With HSE06, we obtain for InP$_4$N$_7$(100) surface (Pmn2$_1$) (P-terminated, with N beneath, from the bulk band edges) an electron affinity of 3.06 eV.